cubic NbCo₂Pb (Fm-3m, cubic) / HSE06 hybrid DFT (remark: doubtful: it includes the strain energy of another functional's geometry) / formation energy: 0.05 eV atom⁻¹
C22F14 (P21/c), -2% biaxial strain in the (010) plane / r²SCAN+rVV10 / effective mass of electrons: 1.91 m_e
cubic Sc₄P₃Bi (Pm-3m, cubic), with the lattice vectors of Y₄P₃Bi / HSE06 hybrid DFT / theoretical band gap: 0.00 eV
triclinic C₁₂H₁₀N₂Te₂ (P1, triclinic), pressure: 1.5 GPa / r²SCAN+D3(BJ) / largest C–ligand distance in the first coordination shell: 1.496 Å / volume change: -8.529 %
monoclinic CH₃Br (P2₁/c, monoclinic), with the lattice vectors of CH₃Cl / HSEsol / theoretical E_g (direct): 5.774 eV / hole effective mass (harmonic mean over directions): 2.435 m_e
orthorhombic ScHSSe (Cmc2₁, orthorhombic), ε_biax = +1% in the (010) plane / rev-vdW-DF2 / volume per atom: 21.7 Å³ per atom
trigonal MnCo₂Pd (P3m1, trigonal) / DFT (PBEsol) (remark: doubtful) / spin-orbit-induced magnetic anisotropy energy (positive for an easy axis): -0.195 meV per atom / E_MCA/V (easy axis positive): -2.540 MJ/m³
orthorhombic CdHgSSe (Ima2, orthorhombic) / PET-OMat-S (machine-learned potential) / polycrystalline transverse sound velocity: 1.583 km/s / Debye temperature (elastic): 173.6 K
trigonal LuAlSi₂ (P-3m1, trigonal) / rev-vdW-DF2 / theoretical band gap: 0.00 eV
monoclinic SrY₂Se₄ (P2/m, monoclinic) / WC / hole effective mass (harmonic mean over directions): 0.466 m_e
trigonal Hf₃CuCo₂ (P-3m1, trigonal) / DFT (PBEsol) / net spin moment: 0.08 μ_B/atom
monoclinic IrNTe (P2₁/c, monoclinic) / mBEEF / theoretical E_g (direct): 1.179 eV
H3Se2 (P1) / RPA@r²SCAN (remark: doubtful: it includes the strain energy of another functional's geometry) / formation energy: 0.03 eV atom⁻¹
rhombohedral arsenious oxide (As₂O₃) (R3m, rhombohedral), -3% [1-100] uniaxial strain, lateral dimensions fixed / HSE06+D3 / theoretical E_g (direct): 4.938 eV / hole effective mass (harmonic mean over directions): 1.119 m_e / strain-induced change in total energy: 9.328 meV per atom / axial stress under uniaxial loading (tensile positive): -5.165 GPa [measured: unstrained As2O3 (monoclinic, P21/c): band gap = 4.0 eV]
Pb2Sn2Se3Te (Amm2) / HSE06 hybrid DFT (remark: doubtful: it includes the strain energy of another functional's geometry) / formation energy: -0.45 eV atom⁻¹
tetragonal Fe₃GaCd₂ (P4/mmm, tetragonal), with the lattice vectors of Fe₃GaAl₂ / HSE06 hybrid DFT (remark: doubtful) / density of electronic states g(E) within roughly 0.2 eV on either side of the Fermi level: 0.273 states/eV per atom / DOS spin polarization near E_F: -24.64 %